Computed values

| Formula | Space group | Case | Theory | Result |
|---|---|---|---|---|
| CsRbCd2P2 | P-3m1 | - | r2SCAN | harmonic average of the effective mass of holes over crystal directions 0.135 m₀ |
| ZrTi4Ir | C2/m | - | PBEsol | computed electronic band gap 0.0 eV |
| Zr3Ti2Zn | P4/mmm | (110) slab, thickness t = 8.6 Å | HSE06 | work function Φ 4.0 eV |
| TaVSi | Pnma | (001) slab, thickness t = 3.9 Å | HSE06 | work function Φ 4.5 eV |
| half-Heusler LiZnAs | F-43m | neutral Li-on-Zn antisite, 48-atom cell | r2SCAN | average outward displacement of the defect's nearest neighbors 0.054 Å; maximum atomic displacement in the host lattice 0.054 Å |
| Sc4GeS3 | I4/mmm | - | PBEsol | E_f -1.8 eV/atom |
| silver(I) sulfite | P21/c | (001) slab, thickness t = 14.1 Å | mTASK | CBM depth below vacuum 2.1 eV |
| LaYCu2O4 | P-3m1 | (11-20) slab, thickness t = 3.7 Å | HSE06 | CBM depth below vacuum 1.5 eV |